Crystal	Case	Functional	Result
rock salt ZnO with Na on 25% of the cation sites and Sc on 25% of the cation sites	stress-free, one quasi-random Zn24Na12Sc12O48 cell	r²SCAN+rVV10	effective coordination number of zinc 5.5; mean Zn bond length 2.133 Å; effective coordination number of scandium 5.8; mean Sc bond length 2.115 Å; effective coordination number of sodium 5.9; mean Na bond length 2.298 Å
Cd-doped layered hexagonal ZnS (25% of cation sites, layers held flat)	zero external stress, random alloy modelled by one Zn<sub>36</sub>Cd<sub>12</sub>S<sub>48</sub> SQS	r²SCAN+rVV10	effective coordination number of zinc 3.4; mean Zn bond length 2.315 Å; effective coordination number of cadmium 4.2; mean Cd bond length 2.553 Å; effective coordination number of sulfur 3.4; mean S bond length 2.360 Å
B3-type ZnO with cation-site occupancies of 16.7% Na and 16.7% Ga	zero external stress, random alloy modelled by one Zn<sub>32</sub>Na<sub>8</sub>Ga<sub>8</sub>O<sub>48</sub> SQS	r²SCAN+rVV10	effective coordination number of zinc 3.8; mean Zn bond length 1.962 Å; effective coordination number of gallium 3.9; mean Ga bond length 1.864 Å; effective coordination number of sodium 4.0; mean Na bond length 2.186 Å